Computed values

1. a-InGaZnO4 at a low density of 4.75 g/cm³, In atom (bonded to 5 O at 2.11 to 2.20 Å), quenched sample no. 3, free of defects: LAK on r2SCAN geometries (remark: such values missed their lab check, which had only other elements; a learned potential made the glass) ¹¹⁵In quadrupole coupling C_Q (eQV_zz/h) 285 MHz